crystal	symmetry	system	functional	remark	result
NdGa2	P6/mmm	(10-10) surface, ending in half a plane of Nd over Ga	r2SCAN	-	E$_{vac}$ − E$_F$ 2.9 eV
RuMgLa$_2$	#63	-	r2SCAN+rVV10	-	interlayer spacing in the crystal 7.92 Å; distance of closest approach between atoms of different layers 3.63 Å
10H-ZnS	#186	phosphorus substitutional on sulfur ($\mathrm{P_{S}}$), Wyckoff site 2b, x = 1/3, y = 2/3, z = 0.88	r2SCAN with HSE06 band edges	-	no. of unpaired electrons for defect charge +1 0.00; no. of unpaired electrons for defect charge 0 1; no. of unpaired electrons for defect charge -1 0.00
Bi$_2$Ba$_2$O$_2$S$_3$	#12	(20-1) slab, top layer S, then Bi	r2SCAN+rVV10	-	change in distance of the outermost S atoms from the slab midplane on relaxation -0.17 Å
AgYSe$_2$	#19	(010) slab, top layer Se, then Se and YAg	r2SCAN	-	isotropic part of the surface stress tensor (positive for tension) 0.0 N/m
Sc5SeS5	C2/m	(20-1) surface, ending in Sc2S3 over Sc3SeS2 and, on the other side, ending in Sc3SeS2 over Sc2S3	r2SCAN	-	average surface energy 0.61 J m-2; average tensile surface stress (τ$_{11}$ + τ$_{22}$)/2 1.6 N/m
ordered Ga$_{0.125}$Al$_{0.875}$N	#8	aluminum vacancy ($\mathrm{V_{Al}}$), 4b position, fractional coordinates 0.33, 0.25, 0.17	r2SCAN with HSE06 band edges	further charges may be stable	emission FWHM at room temperature for electron capture in charge state -2 0.58 eV
YOF	-	Fe migration by the interstitial mechanism, rhombohedral, charge +1, unpaired electrons: 3	RPA+ on HSE06's orbitals	this method missed its lab check	ΔE$_m$ for migration in the (0 0 1) plane 2.61 eV
GaZnLa$_3$Se$_7$	#173	zinc on the gallium site ($\mathrm{Zn_{Ga}}$), in the growth environment that most promotes this defect	r2SCAN+rVV10 with HSE06 band edges	-	formation energy with the Fermi level at midgap 0.27 eV
V2GaC	P63/mmc	-	r2SCAN	-	distance between the nearest vanadium and carbon atoms 2.01 Å; distance between the nearest vanadium and gallium atoms 2.69 Å
HfK$_2$H$_6$	#189	aluminum substitutional on hafnium ($\mathrm{Al_{Hf}}$), chemical potentials set by the host's decomposition products	r2SCAN with HSE06 band edges	-	formation energy with the Fermi level at midgap 3.14 eV
ZnO	-	gallium-fluorine pair ($\mathrm{Ga_{Zn}}$–$\mathrm{F_{O}}$)	HSE06	-	total magnetization for charge state q = +2 0 Bohr magnetons
2H-MoS2	P63/mmc	N on S's site next to a vacancy of Mo	HSE06	the host may rearrange around N_S–v_Mo(-2); N_S–v_Mo can rearrange into a lower defect	total magnetization for charge state q = -2 1 Bohr magnetons
Cd$_x$Mg$_{1-x}$GeAs$_2$ (x = 0.75)	#122	randomly mixed alloy	r2SCAN+rVV10	-	enthalpy of formation -0.2 eV/atom
ZnSe	-	interstitial helium ($\mathrm{He_{i}}$) diffusion, q=0	RPA+ on HSE06's orbitals	this method missed its lab check	migration energy for three-dimensional diffusion 0.65 eV
DyNa$_3$Cl$_6$	#14	magnesium substitutional on dysprosium ($\mathrm{Mg_{Dy}}$)	r2SCAN+rVV10 with HSE06 band edges	4f levels left out	E(−1/0) - E$_{VBM}$ 1.96 eV; E$_{CBM}$ - E(−1/0) 4.80 eV
alpha-Al$_2$O$_3$	#167	germanium substitutional on aluminum ($\mathrm{Ge_{Al}}$)	HSE06	further charges may be stable	E(−1/+1) - E$_{VBM}$ 5.56 eV; E$_{CBM}$ - E(−1/+1) 2.53 eV; E(−3/−1) - E$_{VBM}$ 7.81 eV; E$_{CBM}$ - E(−3/−1) 0.28 eV
Ru$_2$TiSc	#225	(111) slab, top layer a half layer of Sc, then Ru	r2SCAN	-	isotropic part of the surface stress tensor (positive for tension) 3.1 N/m
In$_7$Sr$_{11}$	#225	(100) slab, top layer In, then 4 In	r2SCAN	-	surface energy per unit area 0.6 J m-2
Fe$_3$Mn$_5$	#65	(110) slab, top layer Mn, then Fe and, on the other side, top layer 2 Mn, then Mn	r2SCAN	-	average surface energy 1.92 J m-2; average tensile surface stress (τ$_{11}$ + τ$_{22}$)/2 1.2 N/m
NbMnCa$_2$O$_6$	#14	-	r2SCAN	-	enthalpy of formation -3.0 eV/atom
Na3OCl	Pm-3m	Cl vacancy	HSE06	-	E(0/+1) - E$_{VBM}$ 2.85 eV; E$_{CBM}$ - E(0/+1) 0.74 eV; E(−1/0) - E$_{VBM}$ 3.41 eV; E$_{CBM}$ - E(−1/0) 0.17 eV
AgCuCdGeSe4	I-4	N on Se's site	r2SCAN+rVV10 with HSE06 band edges	-	E(−1/0) - E$_{VBM}$ 0.05 eV; E$_{CBM}$ - E(−1/0) 0.76 eV
Cu$_{1.917}$Ag$_{1.083}$PSe$_4$	#31	randomly mixed alloy	r2SCAN	-	mean atomic volume 22 Å³/atom
Ga$_2$ZnSe$_4$	#111	native gallium interstitial ($\mathrm{Ga_{i}}$)	r2SCAN with HSE06 band edges	further charges may be stable	E(+1/+3) - E$_{VBM}$ 1.46 eV; E$_{CBM}$ - E(+1/+3) 0.71 eV
CdTe	-	interstitial platinum ($\mathrm{Pt_{i}}$) diffusion, q=0	HSE06	-	migration barrier in all three dimensions 0.53 eV
tetragonal SiS$_2$	#122	fluorine substitutional on sulfur ($\mathrm{F_{S}}$)	HSE06	-	E(0/+1) - E$_{VBM}$ 2.08 eV; E$_{CBM}$ - E(0/+1) 2.13 eV; E(−1/0) - E$_{VBM}$ 2.98 eV; E$_{CBM}$ - E(−1/0) 1.23 eV
FeK$_3$O$_3$	#12	(11-1) slab, top layer K, then K$_2$O, from the bulk band edges	r2SCAN+U	-	E$_{vac}$ − E$_{CBM}$ 0.0 eV
ordered In$_{0.5}$Ga$_{1.5}$O$_3$	#2	nitrogen substitutional on oxygen ($\mathrm{N_{O}}$), 2i, frac. coords. 0.46 0.35 0.93, growth conditions minimizing the defect's E$_{form}$	r2SCAN with HSE06 band edges	-	formation energy with the Fermi level at midgap 2.89 eV
GaN	-	phosphorus-aluminum pair ($\mathrm{P_{N}}$–$\mathrm{Al_{Ga}}$)	r2SCAN	-	E$_b$ for ($\mathrm{Al_{Ga}}$–$\mathrm{P_{N}}$)$^{•}$ from $\mathrm{Al_{Ga}}^{×}$ + $\mathrm{P_{N}}^{•}$ (energy released on pairing) -0.27 eV; E$_b$ for ($\mathrm{Al_{Ga}}$–$\mathrm{P_{N}}$)$^{×}$ from $\mathrm{Al_{Ga}}^{×}$ + $\mathrm{P_{N}}^{×}$ (energy released on pairing) -0.27 eV
orthorhombic MgSiN$_2$	-	nitrogen vacancy ($\mathrm{V_{N}}$), 4a (0.11, 0.16, 0.42), allowed μ$_i$ giving the lowest defect ΔH$_f$	r2SCAN with HSE06 band edges	-	formation energy with the Fermi level at midgap 2.34 eV
Ge$_x$Pt$_{1-x}$O$_2$ (x = 0.75)	#136	randomly mixed alloy	r2SCAN	-	average first-neighbour Ge–O interatomic distance 1.90 Å; average first-neighbour Pt–O interatomic distance 1.98 Å